DFT results

N_O point defect close to the interface of amorphous Al2O3 on amorphous InGaZnO4, at a depth of 0.4 Å in amorphous Al2O3 from interface 2, with 2 Al and 2 In nearest neighbors; TASK (remark: one site in one model; a metastable level in HSE06; includes a wider rearrangement of the stack; the same calculation in HSE06 missed its lab check); transition level above valence band of amorphous InGaZnO4 (+1/0) 1.24 eV